{"formula": "amorphous SiO2 with 4.1 F per nm²", "case": "etch step (*O)SiF3 + CH3F(g) → *OCH3 + SiF4(g) (CH3F breaking the last Si-O back bond; once the site has reacted with 2 HF), at the Si that starts bonded to F at 1.56, F at 1.57, F at 1.57 and O at 1.60 Å, whose 1.60 Å bond breaks, 1.45 nm² cell", "xc": "HSE06-D3(BJ)//r2SCAN+rVV10", "remark": "r2SCAN+rVV10 missed its lab check on barriers; one patch of a glass that a learned potential made; one site of one small amorphous model; the surface is metastable, as it has a lower form", "reaction barrier measured from the adsorbed initial state [eV]": 3.05, "E(TS) − E(separated reactants) [eV]": 2.71, "E(TS) − E(adsorbed products) [eV]": 2.71}